Simulation summary

At the HSE06 on r2SCAN geometries level, a Zn atom (bonded to 4 O; 3.03 Å from the defect) at interstitial H (charge +1; as a hydroxyl; nearest metals Zn at 2.5 Å, Ga at 2.5 Å, Zn at 2.5 Å, Ga at 2.7 Å and Zn at 3.0 Å) in low-density amorphous InGaZnO₄ (5.53 g/cm³) (remark: such values missed their lab check; a learned potential made the glass) shows a quadrupole coupling C_Q of ⁶⁷Zn of 20.3 MHz.